Simulation summary

Compound, Symmetry, System, Method, Remark, Result, measured
AuCuSn2, P-3m1, -, WC, -, DOS near EF (about ±0.2 eV) 0.347 states/eV per atom; mean Fermi velocity ⟨vF⟩ 10.83 10⁵ m/s, -
HfTi5N6, C2/m, -, PBE, -, minimum nearest-neighbour distance 2.071 Å, -
HfPdSi, Pnma, "(001) surface, 7.5 Å film", PBEsol, -, specific surface energy 2.59 J/m^2, -
ordered Na0.75Li0.25F, Pm-3m, -, SevenNet-0+D3(BJ) (machine-learned potential), -, mixing enthalpy with respect to Fm-3m LiF and Fm-3m NaF 42.18 meV per atom, -
Hf2ZrMoO8, Amm2, "V_O⁰ (site 3 of 6), 24-atom simulation cell", PBE0@PBE, doubtful, calculated width of the largest electronic gap close to EF 2.850 eV, -
ordered Cd0.5Zn0.5O, R3m, -, SCAN, -, calculated E_gap 0.28 eV, -
In2PSb, P3m1, "(11-20) surface, 4.4 Å film", PET-OMAD-S+D3(BJ) (machine-learned potential), -, specific surface energy 0.62 J/m^2, -
β-quartz GeO2, -, -, HSE06, -, calculated E_gap 5.25 eV, GeO2 (amorphous): optical gap = 5.63 eV
TiO2, -, "(100) film, about 9 Å thick", r2SCAN, -, IP 8.08 eV, -
VWN2(1 0 0) slab, Imm2, 8.5-Å-thick slab, PBE, -, DOS near EF (about ±0.2 eV) 0.443 states/eV per atom, -
ordered Ga0.5Al0.5Bi(11-20) slab, P3m1, 11.2-Å-thick slab, PBE+D3, doubtful: it includes the strain energy of another functional's geometry, specific surface energy 0.46 J/m^2, -
WP2, C2/m, "(100) surface, 3.7 Å film", PBEsol, -, specific surface energy 1.75 J/m^2, -
ordered Si0.5Ge0.5(11-20) slab, P-3m1, 9.9 Å film with H-terminated surfaces, LDA, -, calculated E_gap 1.01 eV, "Si0.5Ge0.5 (alloy, amorphous): optical gap = 1.45 eV (film, hydrogenated a-Si,Ge:H, about 50 at.% Ge, glow discharge, Tauc plot)"
ordered NiS0.5Se0.5(11-20) slab, P-6m2, 5.4-Å-thick slab, PBE, -, electron work function 5.02 eV, -
ScAlO3, R32, "Ga_Al, 1/8 substitution", PBEsol, -, energy of substitution 2.81 eV, -
Li2AgSn, F-43m, "Au_Ag, 1/8 substitution", SevenNet-l3i5 (machine-learned potential), -, energy of substitution -0.68 eV, -
Ga4PN3, P3m1, -, PBE, -, calculated E_gap 0.00 eV, -
CoNi2, -, "(0001)-oriented film, roughly 12 Å in thickness, corresponding to a {111} face of the cubic parent", r2SCAN, -, net magnetic moment μ 1.11 μB per atom, -
Al2PAs, P3m1, "(11-20) surface, 9.9 Å film", MACE-MPA-0 (machine-learned potential), -, specific surface energy 0.65 J/m^2, -
LuSc3Au4Sn4, P-43m, -, PBE, -, Hill shear modulus 43.38 GPa; Young's modulus (Voigt–Reuss–Hill average) 111.8 GPa; highest zone-center phonon frequency of the computed cell 213.1 cm^-1; mixing enthalpy with respect to F-43m ScAuSn and F-43m LuAuSn 2.574 meV per atom; VRH Poisson's ratio 0.289; polycrystalline longitudinal sound velocity 3.964 km s⁻¹, -
CoNiSi4, R-3m, "neutral Co interstitial, 24-atom cell", PBEsol, -, DOS near EF (about ±0.4 eV) 0.219 states/eV per atom, -
HfS2, -, atomically thin sheet, r2SCAN, -, electron affinity (EA) 5.03 eV, -
ordered W0.75Mo0.25S0.5Se1.5, P3m1, -, PBE+D3(BJ), -, calculated width of the largest electronic gap close to EF 0.514 eV; calculated energy gap between occupied and unoccupied states 0.514 eV, -
K2SbNbO6, Pmm2, "V_Sb⁰, 40-atom simulation cell", HSE06, -, calculated energy gap between occupied and unoccupied states 0.000 eV; highest spin moment of any atom 0.750 Bohr magnetons, -
fluorite-type ScH2, Fm-3m, "(110) surface, 6.7 Å film", r2SCAN, -, specific surface energy 1.34 J/m^2, -
GaTe, R3m, -, PBE+D3(BJ), -, length of lattice vector a 4.080 Å; unit cell dimension c 24.80 Å; crystallographic density Dx 5.500 g/cm^3; average nearest-neighbor distance 2.563 Å; avg. interlayer spacing 8.266 Å, "GaTe (monoclinic, C2/m): density = 5.44 g/cm³"
ordered SnS0.5Se0.5, R-3m, "V_Sn⁰ (next to 6 Se), 32-atom cell, μi = μi(pure element)", vdW-DF-C09, doubtful: it includes the strain energy of another functional's geometry, defect formation enthalpy ΔHf 1.09 eV, -
RuIr3O8, Cmmm, -, r2SCAN, -, DOS near EF (about ±0.4 eV) 0.471 states/eV per atom, -
ordered Bi2Se0.5Te2.5, -, atomically thin sheet, PBEsol, -, length of lattice vector a 4.294 Å; lattice parameter b 7.440 Å; vertical height h between the lowest and highest atoms 7.503 Å, -
CaGe, -, "(001) film, about 8 Å thick, with Sc for the outermost Ca", PBEsol+U, doubtful, DOS near EF (about ±0.2 eV) 0.427 states/eV per atom, -
Mg4AlSb, R-3m, -, PET-MAD-S 1.6 (machine-learned potential), -, atomic volume 25.0 A^3/atom, -
Ta2ZnS4, P-3m1, -, PBE+D3(BJ), doubtful, DOS near EF (about ±0.2 eV) 0.152 states/eV per atom, -